compound & space group & system & functional & remark & result & experimental value \\
\hline
Mo2AsP & Pmn21 & (100) surface, 8.2 Å film & SevenNet-0 (machine-learned potential) & - & surface energy 1.29 J/m2 & - \\
FeS$_{2}$Te$_{2}$V & Cm, monoclinic & ultrathin sheet, thickness of 2 layers & PBE+D3(BJ) & - & mean distance to the nearest neighbour 2.397 Å; height between the outermost atoms 9.293 Å; mean spacing of the layers 6.058 Å & - \\
ordered InSb$_{3}$Se$_{3}$Te$_{2.5}$S$_{0.5}$ & - & ultrathin sheet & PET-OMAD-S (machine-learned potential) & - & energy of formation -0.20 eV/atom & - \\
ordered In$_{0.25}$Ga$_{0.75}$As(010) & Cm, monoclinic & 8.2-Å-thick slab & PBEsol & - & ionization energy 5.18 eV & - \\
NbW2 & I4/mmm & (001) surface, 14.5 Å film & PBEsol & - & work function 4.16 eV & - \\
beta-GaHO$_{2}$ & - & Ga-site Sn, 1 out of 8 & rSCAN & doubtful: it includes the strain energy of another functional's geometry & substitution energy 3.11 eV & - \\
rhombohedral Sb(11$\bar{2}$0) & R$\bar{3}$m, rhombohedral & 8.8-Å-thick slab & PBE & doubtful & density of states within about 0.2 eV of the Fermi level 0.205 states/eV per atom & - \\
Li-Ru-Zn compound LiRuZn$_{2}$ & Fm$\bar{3}$m, cubic & neutral antisite Ru on the Li sublattice, 32-atom supercell, referenced to the pure elements & PBE & - & defect formation energy 0.93 eV & - \\
AlB$_{2}$N$_{2}$P(100) & Imm2, orthorhombic & 6.4-Å-thick slab & PBE+D3 & - & density of states within about 0.2 eV of the Fermi level 0.082 states/eV per atom & - \\
ordered Mg$_{0.5}$Zn$_{0.5}$O(110) & P4/mmm, tetragonal & 4.2-Å-thick slab & PBE+D4 & - & electron affinity 3.28 eV & - \\
beta-brass (CuZn) & Pm$\bar{3}$m, cubic & (110)-oriented surface, 10.5-Å-thick slab & PBE & - & work function 4.64 eV & - \\
Th-Cd compound ThCd$_{3}$ & - & (0001)-oriented slab, approximately 10 Å thick, with Hg on the outermost Cd sites & PBEsol & - & theoretical band gap 0.00 eV & - \\
Ti-Ta-W-Mo compound TiTaWMo & Cmm2, orthorhombic & (010)-oriented surface, 9.1-Å-thick slab & PBE & - & theoretical band gap 0.00 eV & - \\
rock-salt ZnO & Fm-3m & (110) surface, 9.1 Å film & HSE06 & - & theoretical smallest direct gap 1.565 eV & bulk ZnO (P63mc): band gap = 3.3 eV (298 K) \\
C$_{3}$Ge$_{4}$Sn & P3m1, trigonal & neutral Ge monovacancy (site 4 of 4), cell size N$_{atoms}$ = 32 & PBE & doubtful & density of states within about 0.4 eV of the Fermi level 0.150 states/eV per atom & - \\
GeSiW & Fmm2, orthorhombic & - & PBE & - & lattice constant a 4.651 Å; lattice constant b 13.96 Å; lattice constant c 8.070 Å; density 10.82 g/cm³; mean distance to the nearest neighbour 2.639 Å; shortest distance between two atoms 2.614 Å & - \\